{"compound": "TiCoRhZn", "space_group": "F-43m", "method": "r2SCAN meta-GGA", "minimum Co–Zn interatomic distance [Å]": 2.56, "minimum Ti–Co interatomic distance [Å]": 2.56, "minimum Ti–Rh interatomic distance [Å]": 2.56}
{"compound": "La3Au2Al7", "space_group": "R-3m", "method": "r2SCAN meta-GGA", "minimum Au–Al interatomic distance [Å]": 2.66, "NN Al–Al separation [Å]": 2.78, "minimum La–Au interatomic distance [Å]": 3.30, "minimum La–Al interatomic distance [Å]": 3.32}
{"compound": "Pd3Zn3Si", "space_group": "R-3m", "method": "r2SCAN meta-GGA", "minimum Pd–Si interatomic distance [Å]": 2.56, "minimum Pd–Zn interatomic distance [Å]": 2.56}
{"compound": "Na2RaCoV2O8", "space_group": "P-3", "method": "r2SCAN+U", "minimum V–O interatomic distance [Å]": 1.69, "minimum Co–O interatomic distance [Å]": 2.09, "minimum Na–O interatomic distance [Å]": 2.38, "minimum Ra–O interatomic distance [Å]": 2.87}
{"compound": "Y6ZnTe3Se2", "space_group": "C2/m", "method": "r2SCAN+rVV10", "minimum Y–Zn interatomic distance [Å]": 2.81, "minimum Y–Se interatomic distance [Å]": 2.91, "minimum Y–Te interatomic distance [Å]": 3.08}
{"compound": "W3FeB4", "space_group": "Pmm2", "method": "r2SCAN meta-GGA", "NN B–B separation [Å]": 1.84, "minimum Fe–B interatomic distance [Å]": 2.23, "minimum W–B interatomic distance [Å]": 2.28}
{"compound": "Sc3Ag2C", "space_group": "Cmmm", "method": "r2SCAN meta-GGA", "minimum Sc–C interatomic distance [Å]": 2.28, "NN Ag–Ag separation [Å]": 2.71}
{"compound": "PbLu2Br2", "space_group": "R-3m", "method": "r2SCAN+rVV10", "minimum Lu–Br interatomic distance [Å]": 2.93, "minimum Pb–Lu interatomic distance [Å]": 2.96}
{"compound": "MgZnIn", "space_group": "P6_3/mmc", "method": "r2SCAN meta-GGA", "NN Zn–Zn separation [Å]": 2.62, "minimum Zn–In interatomic distance [Å]": 2.76, "minimum Mg–Zn interatomic distance [Å]": 3.01, "minimum Mg–In interatomic distance [Å]": 3.02}
{"compound": "CsBeMnS3", "space_group": "Cmcm", "method": "r2SCAN meta-GGA", "minimum Be–S interatomic distance [Å]": 2.12, "minimum Mn–S interatomic distance [Å]": 2.40, "minimum Cs–S interatomic distance [Å]": 3.39}
{"compound": "Sc5Zr2", "space_group": "C2/c", "method": "r2SCAN meta-GGA", "NN Sc–Sc separation [Å]": 3.12, "minimum Sc–Zr interatomic distance [Å]": 3.13}
{"compound": "Rb2Ce2Fe4O9", "space_group": "Cmmm", "method": "r2SCAN+U", "minimum Fe–O interatomic distance [Å]": 1.88, "minimum Ce–O interatomic distance [Å]": 2.47, "minimum Rb–O interatomic distance [Å]": 2.83}
{"compound": "YbAgAuSi2", "space_group": "I-4m2", "method": "r2SCAN meta-GGA", "NN Si–Si separation [Å]": 2.28, "minimum Ag–Si interatomic distance [Å]": 2.56, "minimum Au–Si interatomic distance [Å]": 2.56, "minimum Yb–Si interatomic distance [Å]": 3.19}
{"compound": "CsSrHgI5", "space_group": "C2/c", "method": "r2SCAN+rVV10", "minimum Hg–I interatomic distance [Å]": 2.81, "minimum Sr–I interatomic distance [Å]": 3.13, "minimum Cs–I interatomic distance [Å]": 3.72}
{"compound": "C4H10N2O2", "space_group": "Pnma", "method": "r2SCAN+rVV10", "minimum H–N interatomic distance [Å]": 1.03, "minimum C–H interatomic distance [Å]": 1.09, "minimum C–O interatomic distance [Å]": 1.26, "minimum C–N interatomic distance [Å]": 1.32}
{"compound": "Cs2CuHgCl6", "space_group": "I4/mmm", "method": "r2SCAN+rVV10", "minimum Cu–Cl interatomic distance [Å]": 2.29, "minimum Hg–Cl interatomic distance [Å]": 2.37, "minimum Cs–Cl interatomic distance [Å]": 3.66}
{"compound": "C10H12N2O5", "space_group": "P2_1", "method": "r2SCAN+rVV10", "minimum H–O interatomic distance [Å]": 0.98, "minimum C–H interatomic distance [Å]": 1.08, "minimum C–O interatomic distance [Å]": 1.24, "minimum C–N interatomic distance [Å]": 1.29}
{"compound": "HfAuAl2", "space_group": "P4/mmm", "method": "r2SCAN meta-GGA", "minimum Au–Al interatomic distance [Å]": 2.87, "minimum Hf–Al interatomic distance [Å]": 2.87}
{"compound": "Cu2Cl3", "space_group": "Cc", "method": "r2SCAN meta-GGA", "minimum Cu–Cl interatomic distance [Å]": 2.21}
{"compound": "Ra3In2O5Cl2", "space_group": "I4/mmm", "method": "r2SCAN meta-GGA", "minimum In–O interatomic distance [Å]": 2.07, "minimum Ra–O interatomic distance [Å]": 2.79, "minimum In–Cl interatomic distance [Å]": 3.21}
{"compound": "Hg3S2I2", "space_group": "Imma", "method": "r2SCAN+rVV10", "minimum Hg–S interatomic distance [Å]": 2.41, "minimum Hg–I interatomic distance [Å]": 3.03}
{"compound": "Au2P2S6", "space_group": "C2/m", "method": "r2SCAN+rVV10", "minimum P–S interatomic distance [Å]": 1.99, "minimum Au–S interatomic distance [Å]": 2.48}
{"compound": "SrAu2Sb2", "space_group": "P4/nmm", "method": "r2SCAN+rVV10", "minimum Au–Sb interatomic distance [Å]": 2.64, "minimum Sr–Au interatomic distance [Å]": 3.55}
{"compound": "Zr4ZnAs", "space_group": "P4/mcc", "method": "r2SCAN meta-GGA", "NN As–As separation [Å]": 2.75, "NN Zn–Zn separation [Å]": 2.75, "minimum Zr–As interatomic distance [Å]": 2.84}
{"compound": "Ba2ScIrO6", "space_group": "Fm-3m", "method": "r2SCAN meta-GGA", "minimum Ir–O interatomic distance [Å]": 1.97, "minimum Sc–O interatomic distance [Å]": 2.10, "minimum Ba–O interatomic distance [Å]": 2.88}
{"compound": "Cu4PdS4", "space_group": "I-42m", "method": "r2SCAN meta-GGA", "minimum Cu–S interatomic distance [Å]": 2.24, "minimum Pd–S interatomic distance [Å]": 2.42}
{"compound": "Hf5Mn4Fe", "space_group": "P4/mmm", "method": "r2SCAN meta-GGA", "minimum Hf–Fe interatomic distance [Å]": 2.72, "minimum Hf–Mn interatomic distance [Å]": 2.82}
{"compound": "VCo6Al5", "space_group": "Cmmm", "method": "r2SCAN meta-GGA", "minimum V–Co interatomic distance [Å]": 2.43, "minimum Co–Al interatomic distance [Å]": 2.45}
{"compound": "Ti8C4ON3", "space_group": "R-3m", "method": "r2SCAN meta-GGA", "minimum Ti–C interatomic distance [Å]": 2.09, "minimum Ti–N interatomic distance [Å]": 2.15, "minimum Ti–O interatomic distance [Å]": 2.20}
{"compound": "Zr6RhPt", "space_group": "I4/mmm", "method": "r2SCAN meta-GGA", "minimum Zr–Pt interatomic distance [Å]": 2.86, "minimum Zr–Rh interatomic distance [Å]": 2.86, "NN Zr–Zr separation [Å]": 3.12}
{"compound": "ScAlGe", "space_group": "Pnma", "method": "r2SCAN meta-GGA", "minimum Al–Ge interatomic distance [Å]": 2.59, "minimum Sc–Ge interatomic distance [Å]": 2.80}
{"compound": "Ti6TaIn", "space_group": "R-3m", "method": "r2SCAN meta-GGA", "NN Ti–Ti separation [Å]": 2.73, "minimum Ti–Ta interatomic distance [Å]": 2.76, "minimum Ti–In interatomic distance [Å]": 2.91}